Computed values

r2SCAN's bands fitted to HSE06's (with spin-orbit coupling) gives Li3Ti4Ir4CuSi4 (#215) (temperature: 900, bands: hse06, carriers: holes, doping: 19) an input bandgap (HSE06+SOC) of 1.29 eV.
r2SCAN's bands fitted to HSE06's (with spin-orbit coupling) gives Hg2W3MoSe8 (#164) (temperature: 600, bands: hse06, carriers: electrons, doping: 19) an input bandgap (HSE06+SOC) of 0.83 eV.